Computed values

Formula & Symmetry & System & Functional & Remark & Result \\
\hline
diamond cubic Si & Fd-3m & indium–indium defect pair (In_Si–In_Si), charge -1, spin 1/2, about D3d symmetry, nucleus: Si with 4 Si at 2.34 to 2.37 Å, 3.71 Å from the atom with the most spin, mean of 6 alike & hybrid DFT (HSE06) & - & N↑ − N↓ in the atom's Voronoi cell 0.026 electrons; s-orbital spin population in the atom's PAW sphere 0.002 electrons; local p-channel spin population (PAW-sphere projection) 0.008 electrons; d-projected spin magnetization within the atom's PAW sphere 0.002 electrons \\
zinc-blende GaAs & F-43m & interstitial carbon, charge +1, spin 1/2, about C2v symmetry, nucleus: Ga with 4 As at 2.43 to 2.46 Å, 3.47 Å from the atom with the most spin, mean of 4 alike & PBEsol on HSE06 geometries & - & N↑ − N↓ in the atom's Voronoi cell 0.031 electrons \\
beta-Si3N4 & P63/m & nitrogen-site vacancy, charge -2, spin 1/2, on the N site with 3 Si at a mean 1.74 Å, about Cs symmetry, nucleus: Si with 3 N at 1.83 to 1.91 Å and 2 Si at 2.47 Å, with the most spin & r2SCAN on HSE06 geometries & - & N↑ − N↓ in the atom's Voronoi cell 0.240 electrons \\
alpha-quartz SiO2 & P3221 & C on O's site next to interstitial Cu, charge +1, spin 1, about C1 symmetry, nucleus: O with 2 Si at 1.65 to 1.66 Å and 1 Cu at 2.11 Å, 3.56 Å from the atom with the most spin & r2SCAN on HSE06 geometries & the ground state is unsure & N↑ − N↓ in the atom's Voronoi cell 0.019 electrons \\
zinc-blende Si0.5Ge0.5 & - & native silicon interstitial, an ordered alloy, charge +1, spin 1/2, about C1 symmetry, nucleus: Ge with 5 Si at 2.39 to 2.76 Å and 2 Ge at 2.49 to 2.77 Å, part of the defect, 2.39 Å from the atom with the most spin & PBEsol on HSE06 geometries & this charge is never the stable one; sensitive to the k-mesh & N↑ − N↓ in the atom's Voronoi cell 0.029 electrons \\
hexagonal La2O3 & P-3m1 & vacancy of O next to a vacancy of O, charge +1, spin 1/2, on the O site with 6 La at a mean 2.73 Å and the O site with 4 La at a mean 2.39 Å, about Cs symmetry, nucleus: La with 6 O at 2.33 to 2.76 Å, 3.75 Å from the atom with the most spin & PBEsol on HSE06 geometries & - & N↑ − N↓ in the atom's Voronoi cell 0.005 electrons \\
ordered Hf0.5Zr0.5O2 & Pc & oxygen divacancy (V_O–V_O), polar orthorhombic phase, Hf and Zr in alternate (001) planes, charge -1, spin 1/2, on the O site with 2 Hf and 2 Zr at a mean 2.19 Å and the O site with 2 Hf and 2 Zr at a mean 2.19 Å, about C1 symmetry, nucleus: Hf with 6 O at 2.04 to 2.23 Å, 3.86 Å from the atom with the most spin & r2SCAN on HSE06 geometries & this charge is never the stable one & N↑ − N↓ in the atom's Voronoi cell 0.104 electrons \\
tetragonal rutile SnO2 & - & gallium incorporated on the tin sublattice, charge 0, spin 1/2, about C2v symmetry, nucleus: Sn with 6 O at 2.05 to 2.09 Å, 4.75 Å from the atom with the most spin & PBEsol on HSE06 geometries & - & N↑ − N↓ in the atom's Voronoi cell -0.001 electrons \\
4H-SiC & - & carbon–vacancy defect pair (C_Si–V_Si), 4H polytype, charge -1, spin 3/2, on the hexagonal site of Si and the quasi-cubic site of Si, about Cs symmetry, nucleus: C with 1 C at 1.57 Å and 2 Si at 1.88 to 1.89 Å, with the most spin & r2SCAN on HSE06 geometries & - & N↑ − N↓ in the atom's Voronoi cell 0.717 electrons \\
c-In2O3 & - & chromium incorporated on the indium sublattice, charge +1, spin 1, on the In site with 6 O at a mean 2.19 Å, about C2 symmetry, nucleus: In with 6 O at 2.13 to 2.26 Å, 3.33 Å from the atom with the most spin, mean of 2 alike & r2SCAN on HSE06 geometries & - & N↑ − N↓ in the atom's Voronoi cell 0.006 electrons \\
α-Ge & - & single vacancy, at the measured lattice, charge -1, spin 1/2, about Cs symmetry, nucleus: Ge with 3 Ge at 2.51 to 2.53 Å, 3.35 Å from the atom with the most spin & PBEsol on HSE06 geometries & probably depends on the cell's size; sensitive to the k-mesh & N↑ − N↓ in the atom's Voronoi cell 0.009 electrons \\
C & Fd-3m & Ti on C's site, charge -1, spin 1/2, about D2d symmetry, nucleus: C with 3 C at 1.49 Å and 1 Ti at 1.85 Å, 1.85 Å from the atom with the most spin, mean of 4 alike & r2SCAN on HSE06 geometries & - & N↑ − N↓ in the atom's Voronoi cell 0.015 electrons \\
sinoite (Si2N2O) & - & phosphorus incorporated on the silicon sublattice, charge -2, spin 1/2, about C1 symmetry, nucleus: P with 1 O at 1.63 Å and 1 N at 1.76 Å, part of the defect and with the most spin & PBEsol on HSE06 geometries & this charge is never the stable one & N↑ − N↓ in the atom's Voronoi cell 0.613 electrons \\
polar orthorhombic HfO2 & Pca21 & oxygen-site vacancy, charge +1, spin 1/2, on the O site with 3 Hf at a mean 2.10 Å, about C1 symmetry, nucleus: O with 4 Hf at 2.09 to 2.34 Å, 4.49 Å from the atom with the most spin & r2SCAN on HSE06 geometries & the electron may be partly the host's own & N↑ − N↓ in the atom's Voronoi cell 0.064 electrons \\